DFT results

Q: What does rev-vdW-DF2 give for CoCl2 adsorbed on Al/Co-terminated CoAl(110) precovered with 14.3 Al per nm² (0.91 nm² cell) (remark: an adsorbed state may be short-lived; it may split as it lands)?
A: The smallest bond length between Co of the adsorbate and Al of the surface is 2.29 angstrom, the smallest bond length between Cl of the adsorbate and Al of the surface is 2.23 angstrom and the longest Co-Cl bond length in the adsorbate is 2.38 angstrom.